Computed values

| Compound | System | Method | Ground-state QTAIM charge of Ir [e] | Bader charge of Ir with the core hole (hole charge included) [e] |
|---|---|---|---|---|
| Ir(111), with a quarter layer of O in fcc hollows (2×2) | surface Ir atom (bonded to O and 9 Ir, and to Hf of the adsorbate; 1.3 Å below the adsorbate-free surface's top heavy atom) beside intact adsorbed Hf(NMe2)4, coverage 0.98 per nm² | r2SCAN on r2SCAN+rVV10 geometries | -0.04 | -0.18 |